Formula  Space group  Case  Theory  Remark  Result
Au2Ti  -  (001) slab, about 13 Å thick, with Hg for the outermost Au  r2SCAN  -  electronic DOS in a window of about ±0.2 eV centered on the Fermi energy 0.492 states/eV per atom; maximum local spin moment 0.611 μ_B
RuMo  P-6m2  (11-20) facet, 6.8 Å film  PBEsol  -  electronic DOS in a window of about ±0.2 eV centered on the Fermi energy 1.206 states/eV per atom
WTiCP  R3m  (11-20) facet, 9.4 Å film  rVV10  -  electronic DOS in a window of about ±0.2 eV centered on the Fermi energy 0.646 states/eV per atom
fcc palladium  -  (111) facet, 4.5 Å film  PBE  doubtful  electronic DOS in a window of about ±0.2 eV centered on the Fermi energy 2.472 states/eV per atom
HfSeTe  P3m1  sheet, 1 layer  LDA  -  electronic DOS in a window of about ±0.2 eV centered on the Fermi energy 0.235 states/eV per atom
ordered TiGe0.5Si1.5  C2  (100) facet, 8.5 Å film  PBE  -  electronic DOS in a window of about ±0.2 eV centered on the Fermi energy 0.486 states/eV per atom
Sn2AgPd2  P3m1  (11-20) facet, 6.7 Å film  r2SCAN  doubtful  electronic DOS in a window of about ±0.2 eV centered on the Fermi energy 0.360 states/eV per atom
CoPdO2 delafossite  -  (11-20) facet, 4.2 Å film  PBEsol  -  electronic DOS in a window of about ±0.2 eV centered on the Fermi energy 0.859 states/eV per atom
Ir3Hf  -  (111) slab, about 9 Å thick, with Ta for the outermost Hf  PBE  -  electronic DOS in a window of about ±0.2 eV centered on the Fermi energy 1.028 states/eV per atom
Ni3Mo  Pmmn  (100) facet, 8.3 Å film  LDA  -  electronic DOS in a window of about ±0.2 eV centered on the Fermi energy 0.864 states/eV per atom
TiNbO4  Cmmm  (010) facet, 10.2 Å film  r2SCAN  -  electronic DOS in a window of about ±0.2 eV centered on the Fermi energy 0.572 states/eV per atom
VWSi4  Cmmm  (010) surface, 11.7 Å film  PBE  -  electronic DOS in a window of about ±0.2 eV centered on the Fermi energy 0.585 states/eV per atom
Ta3Ge5Si  C2  (001) facet, 20.1 Å film  r2SCAN  -  electronic DOS in a window of about ±0.2 eV centered on the Fermi energy 0.531 states/eV per atom
Rh (elemental rhodium)  -  (111) slab, about 9 Å thick, with Pt for the outermost Rh  PBE  -  electronic DOS in a window of about ±0.2 eV centered on the Fermi energy 1.622 states/eV per atom
NbYSe4  P2/m  -  vdW-DF  -  electronic DOS in a window of about ±0.2 eV centered on the Fermi energy 0.173 states/eV per atom
CdGeSe3  R3m  -  PBE  -  electronic DOS in a window of about ±0.2 eV centered on the Fermi energy 0.628 states/eV per atom
ordered CaSn0.5Ge0.5  Amm2  (010) facet, 9.4 Å film  optB88-vdW  -  electronic DOS in a window of about ±0.2 eV centered on the Fermi energy 0.611 states/eV per atom
TiSi (titanium monosilicide)  -  (100) slab, about 10 Å thick  PBE  -  electronic DOS in a window of about ±0.2 eV centered on the Fermi energy 0.582 states/eV per atom
VSe2  P-3m1  -  PBE+D3(BJ)  not the ground state  electronic DOS in a window of about ±0.2 eV centered on the Fermi energy 0.690 states/eV per atom; mean magnitude of the group velocity on the Fermi surface 3.274 10⁵ m/s; spin polarization near the Fermi level -0.01 %; maximum local spin moment 0.359 μ_B
CuS2  Pa-3  (001) surface, 11.4 Å film  PBEsol  -  electronic DOS in a window of about ±0.2 eV centered on the Fermi energy 0.492 states/eV per atom
B1 hafnium(IV) carbide  -  (110) facet, 19.4 Å film  LDA  -  electronic DOS in a window of about ±0.2 eV centered on the Fermi energy 0.266 states/eV per atom
Heusler SnMnNi2  -  (110) facet, 8.4 Å film  RPBE  -  electronic DOS in a window of about ±0.2 eV centered on the Fermi energy 0.613 states/eV per atom; spin polarization near the Fermi level -29.80 %; maximum local spin moment 3.901 μ_B
AuCu3-type In3Sc  -  (111) facet, 10.3 Å film  WC  doubtful  electronic DOS in a window of about ±0.2 eV centered on the Fermi energy 0.538 states/eV per atom
Bi3Se4  R-3m  freestanding sheet, 2 layers  r²SCAN+D4  -  electronic DOS in a window of about ±0.2 eV centered on the Fermi energy 0.351 states/eV per atom